Computed values

With r2SCAN+rVV10, we obtain for Ti2PoO6 [#162] a crystallographic density Dx of 6.27 g/cc, a signed distance to the hull of all other phases (positive above) of 3 meV atom⁻¹ and a cohesive energy of 5.90 eV atom⁻¹.